Compound, Symmetry, Theory, V/N [A^3/atom]
Hf2CS2, I4/mmm, r2SCAN+D3(BJ), 20.3
Ti2S3O, Amm2, DFT-LDA, 15.7